Simulation summary

Formula & Space group & Theory & Volume per atom [Å³/atom] \\
\hline
LaRuIrGe$_2$ & I$\bar{4}$m2, no. 119 & r²SCAN & 18.8 \\